compound; space group; system; theory; remark; surface energy [J/m²]; experimental value
ilmenite cadmium metastannate; No. 148; (0001) surface plane, 20.0 Å slab; vdW-DF-cx; doubtful: it includes the strain energy of another functional's geometry; 0.92; -
m-zirconium dioxide; -; (001) surface plane, 7.8 Å slab; SevenNet-0 (machine-learned potential); -; 1.16; ZrO2 (monoclinic, P21/c): mean surface energy 2.9 J/m² (surface enthalpy, hydrated surface, averaged over facets, calorimetry on nanoparticles)
Ti2CN; No. 123; (110) surface plane, 6.4 Å slab; LDA; doubtful: it includes the strain energy of another functional's geometry; 1.97; -
LiAsSe2; Cc; (010) surface, 8.1 Å film; r²SCAN+D3(BJ); doubtful: it includes the strain energy of another functional's geometry; 0.34; -
NbMo2; No. 164; (0001) surface plane, 5.6 Å slab; GGA-PBE; -; 3.08; -
cubic niobium monocarbide; -; (001) surface plane, 13.4 Å slab; PET-MAD-S 1.6 (machine-learned potential); -; 1.42; NbC (Fm-3m): mean surface energy 2.35 J/m²
ordered Ga0.5Al0.5; No. 39; (100) surface plane, 18.3 Å slab; GGA-PBEsol; doubtful: it includes the strain energy of another functional's geometry; 0.79; -
Fe3Co2; No. 166; (0001) surface plane, 8.2 Å slab; LDA; -; 3.59; -
BAl2P2As; No. 44; (100) surface plane, 3.7 Å slab; r²SCAN; -; 0.76; -
W2Mo; Cmme; (110) surface, 5.1 Å film; r²SCAN; doubtful: it includes the strain energy of another functional's geometry; 3.47; -
In2PSb; P3m1; (11-20) surface, 4.4 Å film; PET-OMat-S (machine-learned potential); -; 0.29; -
B2CS; R3m; (11-20) surface, 8.7 Å film; GGA-PBEsol; -; 1.25; -